Calculated properties

B1 ZnS | LDA (VWN) (remark: doubtful) | N(E) within ~0.2 eV of EF: 0.157 states/eV per atom
tetragonal TiPbO₃, biaxial ε∥ = +2.4%, (001) plane | PW91+SOC (remark: doubtful: it relaxed to a cell whose proportions differ from the given one's by over 8%) | strain energy: 7.178 meV atom⁻¹ | mean in-plane stress σ∥ (positive = tensile): 3.114 GPa
B3 BeSe | GGA-PBEsol | directionally averaged lattice thermal conductivity κL at room temperature: 110.7 W/m-K | average lattice thermal conductivity of the isotopically pure crystal at room temperature: 270.6 W/m-K
hexagonal K₃Sb | PET-OMAD-S (machine-learned potential) | isotropic shear modulus μ (Hill approximation): 6.46 GPa | Hill Young's modulus EH: 16.51 GPa | single-crystal elastic constant C11: 23.85 GPa | single-crystal elastic constant C12: 10.70 GPa | single-crystal elastic constant C13: 3.74 GPa | single-crystal elastic constant C33: 27.23 GPa